HSE06-D3//r2SCAN+rVV10 run on CF3COOH on an a-SiO2 slab with surface densities of 2.1 trimethylsiloxy and 2.1 OH per nm², coverage 0.69 per nm², reacted: C3H4O2F3 (with CH3 from the surface, on Si) (remark: not checked against measurements; one small patch, and a learned potential made the glass; the surface is metastable, as it has a lower form; other products may be lower) finished: reactive chemisorption energy, gas-phase reference (negative = exothermic) = -1.61 eV
rev-vdW-DF2 run on decomposition of surface-bound Ru(CH2CHCH2) to surface-bound Ru(CH2CHCH) and hydrogen adatom on Ru(0001) (remark: this method missed its lab check) finished: energy barrier for the surface reaction from the adsorbed initial state = 0.38 eV
HSE06 on r2SCAN geometries run on amorphous mixed oxide of indium, gallium and zinc in the atomic proportions 10:1:1, Ga atom (bonded to 5 O; 3.50 Å from the defect) at interstitial H (charge -1; as H on metal; nearest metals Zn at 1.8 Å, In at 2.0 Å, In at 2.1 Å, Zn at 3.2 Å and In at 3.3 Å) (remark: such values missed their lab check; a learned potential made the glass; usually not the lowest form at this charge) finished: C_Q(⁷¹Ga) = 22.1 MHz
HISS run on oxygen interstitial (O_i) in a-InGaZnO4 quenched at a rate of 270 K/ps, at a site where it rests at charge 0 as a peroxide ion, with O bonded to In at 2.18 Å, In at 2.21 Å, and O bonded to In at 2.11 Å, Fermi level at the conduction band minimum, against ½O2 (remark: a learned potential made the glass; not checked against measurements, and a related check on crystals missed; a single hole may be bound too weakly; one site in one model) finished: ΔE_f (charge -1) = 0.38 eV